| Compound | Space group | Functional | B/G ratio | Longitudinal elastic wave velocity (v$_{l}$) [km/s] | Transverse speed of sound [km/s] | Average sound velocity [km/s] | θ$_{D}$ [K] | Minimum lattice thermal conductivity [W m⁻¹ K⁻¹] |
|---|---|---|---|---|---|---|---|---|
| triclinic C₁₅H₁₇AgN₂O₂S | P1̄ | r2SCAN+rVV10 | 1.88 | 3.48 | 1.94 | 2.16 | 302 | 0.91 |